Simulation summary

formula, space group, system, measured, theory, result
chalcopyrite As2CdGe, -, "point defect Ag_Cd, 1 in 10", "undoped As2CdGe (chalcopyrite, I-42d): band gap = 0.53 eV (298 K)", hybrid DFT (HSE06), calculated maximum bandgap in the neighbourhood of the Fermi energy 0.316 eV; calculated HOMO-LUMO gap 0.000 eV
Sc8Se, No. 189, -, -, TPSS, electronic density of states near the Fermi level (within about 0.4 eV) 1.169 states/eV per atom